DFT results

| Formula | Symmetry | System | Functional | Remark | Substitutional energy [eV] |
|---|---|---|---|---|---|
| tetragonal MnSe | P4/nmm | Sb replacing Mn (SbMn), 1 out of 16 | r²SCAN+rVV10 | doubtful: it includes the strain energy of another functional's geometry | 3.5 |
| trigonal Ta5NbAs3P3 | P3m1 | S replacing P (SP) (site 1 of 3), 1 out of 9 | HSE | - | 0.0 |
| ScAuAl | P-62c | Ag substituting for Au (next to 6 Al and 3 Sc), 1 in 12 | GGA-PBEsol | doubtful | 1.1 |
| Heusler ScPd2Sn | - | Ta replacing Sc (TaSc), 1 out of 8 | LDA | doubtful: it includes the strain energy of another functional's geometry | 2.3 |
| orthorhombic BeSiN2 | Pna21 | Cu substituting for Si, 1 in 8 | r²SCAN+rVV10 | - | 7.8 |
| tetragonal Sr2Pt4AlGe3 | P-4m2 | In replacing Ge (InGe) (4-fold site), 1 out of 12 | GGA-PBEsol | - | 0.4 |
| alpha-Ge3N4 | - | Na replacing Ge (NaGe) (site 2 of 2), 1 out of 12 | r²SCAN | - | 6.3 |
| L12 Ni3Sn | Pm-3m | Cu replacing Ni (CuNi), 1 out of 24 | MS-PBEl | doubtful: it includes the strain energy of another functional's geometry | 0.2 |
| L12 TaIr3 | Pm-3m | Pd substituting for Ir, 1 in 24 | HSE | doubtful: it includes the strain energy of another functional's geometry | 0.8 |
| D022 TaAl3 | I4/mmm | Au replacing Al (AuAl) (site 1 of 2), 1 out of 27 | OFR2 | doubtful: it includes the strain energy of another functional's geometry | 0.6 |
| tetragonal Pt2NiAl3 | P-4m2 | Zn replacing Pt (ZnPt), 1 out of 8 | PET-MAD-S 1.6 (machine-learned potential) | - | 2.2 |
| cubic Ti2Co | Fd-3m | Mg replacing Ti (MgTi) (6-fold site), 1 out of 16 | LDA | doubtful: it includes the strain energy of another functional's geometry | 1.1 |
| trigonal Sc3SnCN | P-3m1 | S replacing N (SN), 1 out of 6 | mBEEF | doubtful: it includes the strain energy of another functional's geometry | 0.7 |
| monoclinic In6N3PAs2 | Cm | C replacing N (CN) (site 2 of 3), 1 out of 9 | LDA | doubtful: it includes the strain energy of another functional's geometry | 2.5 |
| orthorhombic CdHgZn2Te4 | Pmm2 | Mg replacing Zn (MgZn), 1 out of 8 | MS0 | doubtful: it includes the strain energy of another functional's geometry | -1.1 |
| rhombohedral RbLi2BiCl6 | R-3 | Pb replacing Bi (PbBi), 1 out of 4 | r²SCAN | - | 0.8 |
| tetragonal Mg6ZrS8 | I4/mmm | P replacing S (PS) (6-fold site), 1 out of 16 | r²SCAN | - | 3.5 |
| Mo7RuN8 | P3m1 | F substituting for N (site 4 of 4), 1 in 16 | OFR2 | doubtful: it includes the strain energy of another functional's geometry | 0.8 |
| cubic HfRu3C | Pm-3m | B replacing C (BC), 1 out of 8 | PET-MAD-S 1.6 (machine-learned potential) | - | -0.6 |
| Heusler NbNi2Sn | - | Ga replacing Sn (GaSn), 1 out of 8 | PET-MAD-S 1.6 (machine-learned potential) | - | -0.8 |
| orthorhombic Sr2Zn4Ga3Ge | C222 | Al replacing Ga (AlGa) (4-fold site), 1 out of 9 | r²SCAN | - | 0.2 |
| monoclinic In2Ga3Al3P8 | Pm | Zn replacing In (ZnIn) (site 1 of 2), 1 out of 4 | GGA-PBEsol | - | 0.5 |
| rhombohedral In5Ga3P4As4 | R3m | Sb replacing P (SbP) (site 3 of 4), 1 out of 12 | GGA-PBEsol | doubtful: it relaxed to a cell whose proportions differ from the given one's by over 8% | 0.8 |
| cubic Nb6WRh | Pm-3 | Mn replacing W (MnW), 1 out of 4 | r²SCAN | - | 0.2 |